Calculations on AsGa4N2P (P3m1, #156) (P3m1-ordered, unlike-pair fraction 30%) with GAM yield a mean density of states in a window of roughly ±0.4 eV centred on EF of 0.067 states/eV per atom.